yttrium scandium antimonide (YScSb) [P4/nmm, No. 129], (1 0 1)-oriented surface, Sc-terminated, with Sb beneath
functional: r2SCAN
work function: 3.06 eV